DFT results

Formula & Symmetry & System & Method & Remark & Result \\
\hline
NbNi2Si2 & I4/mmm & Cu substituting for Ni, 1 in 10 & DFT (LDA) & - & DOS within ~0.4 eV of EF 0.500 states/eV per atom \\
Cu5In & Cmmm, orthorhombic & - & DFT-PBEsol & - & DOS within ~0.4 eV of EF 0.309 states/eV per atom \\
HfTi2VSe8 & - & point defect P_Se (next to 1 Hf and 2 Ti) in a sheet, 1 in 16 & DFT-PBEsol & - & DOS within ~0.4 eV of EF 0.413 states/eV per atom; spin polarization P close to the Fermi level 35.55 %; net spin magnetization integrated over the cell 1.698 μB; largest on-site spin moment 0.817 μB \\
MgLa4Zn & P4/mmm, tetragonal & point defect Sn_Mg, 1 in 4 & DFT (LDA) & - & DOS within ~0.4 eV of EF 1.313 states/eV per atom \\
Ca3Ni2Ga3 & P-1 & neutral Ga-on-Ni antisite, 32-atom cell & r²SCAN+rVV10 & - & DOS within ~0.4 eV of EF 0.490 states/eV per atom \\
rock salt InP & - & point defect Hf_In, 6.25% Hf & r²SCAN-L & - & DOS within ~0.4 eV of EF 0.425 states/eV per atom \\
Ag2CuSnSe4 & I-4, tetragonal & point defect Fe_Cu, 1 in 4 & DFT (LDA) & - & DOS within ~0.4 eV of EF 0.480 states/eV per atom; spin polarization P close to the Fermi level 1.42 %; net spin magnetization integrated over the cell 3.919 μB; largest on-site spin moment 3.320 μB \\
Au6Zn8Sn & R-3, rhombohedral & point defect Ga_Zn (6-fold site), 1 in 16 & DFT-PBEsol & doubtful & DOS within ~0.4 eV of EF 0.244 states/eV per atom \\
Y3IrAl3SnGe & P3, trigonal & neutral point defect Va_Y, 27-atom cell & r²SCAN+D3(BJ) & - & DOS within ~0.4 eV of EF 0.230 states/eV per atom \\
1T-TiTe2 & P-3m1, trigonal & - & vdW-DF3-opt2 & - & DOS within ~0.4 eV of EF 0.533 states/eV per atom \\
ZrSn3S6Te2 & Cm, monoclinic & point defect Br_S (site 2 of 4), 1 in 12 & r²SCAN+SOC & - & DOS within ~0.4 eV of EF 0.227 states/eV per atom \\
AgBi2F8 & C2/m, monoclinic & - & DFT (r2SCAN) & - & DOS within ~0.4 eV of EF 0.309 states/eV per atom; G_VRH 28.28 GPa; Hill Young's modulus EH 74.13 GPa; Poisson's ratio νH in the Hill approximation 0.310; longitudinal sound velocity vl (polycrystalline) 3.677 km/s; transverse acoustic velocity vT in polycrystalline form 1.928 km/s \\